compound & functional & remark & defect segregation energy with respect to bulk NiSi (negative = bound) [eV] \\
\hline
diffusion of the pair of substitutional S and a vacancy on Si sites along the (110) twin boundary in MnP-type NiSi & r2SCAN & not checked against measurements & -0.91 \\